Computed values

1. WNi6Zn [P4/mmm]: r2SCAN meta-GGA perceptual lightness L* 84, CIELAB red-green coordinate a* 2, CIELAB b* 0.00, CIELAB chroma 2
2. Mg4RhCu [P4/mmm, no. 123]: r2SCAN meta-GGA perceptual lightness L* 83, CIELAB red-green coordinate a* -1, CIELAB b* -1, CIELAB chroma 1
3. RhPdCuZn [F-43m, no. 216]: r2SCAN meta-GGA perceptual lightness L* 80, CIELAB red-green coordinate a* 2, CIELAB b* -1, CIELAB chroma 2
4. Hf3Zr3NiSn2 [P-62m, no. 189]: r2SCAN meta-GGA perceptual lightness L* 76, CIELAB red-green coordinate a* -1, CIELAB b* 6, CIELAB chroma 7